Computed values

According to HSE06 on r2SCAN+rVV10 geometries, a substrate-free ZrO2 film 4 cation layers thick, cut parallel to the (001) plane of the tetragonal P42/nmc crystal (indices based on a 3.6 × 3.6 × 5.2 Å unit cell, F substituted for 2 O per 26 Å² on each face, 2 F per O removed) (remark: not checked against measurements) has a bulk energy difference ΔE, parent phase minus monoclinic (P21/c) phase of 95.3 meV per cation.
At the HSE06 on r2SCAN+rVV10 geometries level, a slab model of the orthorhombic Pca21 Hf0.5Zr0.5O2 (001) surface (free-standing, 6 cation layers) (polar axis c, Hf and Zr in alternate planes, with 2 × (O added as a peroxide) on each face per 26 Å² cell, faces named by its polarization as cut) (remark: not checked against measurements) shows a bulk energy difference ΔE, parent phase minus monoclinic (P21/c) phase of 67.1 meV per cation.
At the LDA on r2SCAN+rVV10 geometries level, a slab model of the orthorhombic Pca21 HfO2 (011) surface (free-standing, 8 cation layers) (polar axis: c, cell: 1x2 (74 Å²), adsorbates: OH⁻ (positive face) and H⁺ (negative face), pairs per cell: 3) (remark: not checked against measurements) shows a bulk energy difference ΔE, parent phase minus monoclinic (P21/c) phase of 48.6 meV per cation.